mTASK run on N2O (space group Pnma), shear strain of +1.12% between the [001] and [100] directions finished: theoretical band-gap energy = 7.69 eV
GW (G0W0 from r2SCAN) run on SnInNaTe4 (space group I-4) finished: theoretical band-gap energy = 2.38 eV
HSE06 run on Sc5Ga3N7P (space group P3m1), at the lattice parameters of Ga3Al5N7P finished: theoretical band-gap energy = 0.65 eV
PBEsol+DMFT run on Ga2Cr2Lu (space group I4/mmm) finished: theoretical band-gap energy = 0.00 eV
PBEsol+DMFT run on Au5Mo (space group P-62m), +2% biaxial strain parallel to (0001), zero out-of-plane strain finished: theoretical band-gap energy = 0.00 eV
DD-r2SCANH run on TiSrO3 (space group Amm2), at the lattice parameters of BaTiO3 finished: theoretical band-gap energy = 4.17 eV; vs observed: unstrained TiSrO3 (Pm-3m): band gap 3.2 eV (bulk)
LDA run on W3Ti3CN5 (space group P3m1) finished: theoretical band-gap energy = 0.00 eV
M06-HF run on SnSi3As4S4 (space group P1) finished: theoretical band-gap energy = 5.88 eV
r2SCAN run on C49 ZrSi2, +2% biaxial strain parallel to (010), zero out-of-plane strain finished: theoretical band-gap energy = 0.00 eV; vs observed: unstrained ZrSi2 (Cmcm): band gap 0 eV (metallic, no gap)
HSE06+D3(BJ) run on C5H5Cl3Ti (space group P21/m), P = 0.5 GPa finished: theoretical band-gap energy = 3.80 eV
PBE0 run on zinc blende CdS, uniaxially strained by +1% along [110] finished: theoretical band-gap energy = 2.60 eV; vs observed: unstrained CdS (sphalerite, F-43m): band gap 2.42 eV (298 K)
HSE06 run on Pd5Cu4 (space group I4/mmm), -2% biaxial strain in the (100) plane finished: theoretical band-gap energy = 0.00 eV
evGW0@r2SCAN run on B4BiAsSb2 (space group Amm2) finished: theoretical band-gap energy = 1.01 eV
r2SCAN run on ordered Ge1.5Si1.5C (space group Pm), (001) in-plane biaxial strain of +1% finished: theoretical band-gap energy = 0.00 eV
HSE06 run on Ga2AlCu3Te6 (space group Cm), Cm configuration, 53% heteroatomic pairs finished: theoretical band-gap energy = 0.89 eV
DSH run on rhombohedral S (space group R-3), +0.75% biaxial strain in the (0001) plane finished: theoretical band-gap energy = 4.26 eV; vs observed: unstrained S (Fddd): band gap 2.65 eV (298 K)
HSE06 run on CoPtSe4 (space group P2/c) finished: theoretical band-gap energy = 0.00 eV
vdW-DF-C09 run on H2MnO2 (space group C2/m), -2% biaxial strain in the (001) plane finished: theoretical band-gap energy = 1.00 eV
PBE0 run on TiSiO4 (space group Cmmm) finished: theoretical band-gap energy = 3.34 eV
HSE06+D3(BJ) run on C7H5F2NO (space group P21), at 4 GPa finished: theoretical band-gap energy = 4.41 eV
SCAN0 run on ordered Cd0.8Zn0.2Se (space group I-4) finished: theoretical band-gap energy = 2.41 eV
HSE06+D3 run on C7BrF4N (space group Pna21), P = 4 GPa finished: theoretical band-gap energy = 3.96 eV
B3PW91 run on Cd2NaCsP2 (space group P4mm), at the lattice parameters of CsNaMg2P2 finished: theoretical band-gap energy = 1.34 eV
r2SCAN run on Pb3SnAl2Fe6 (space group Imm2), P = 9 GPa finished: theoretical band-gap energy = 0.00 eV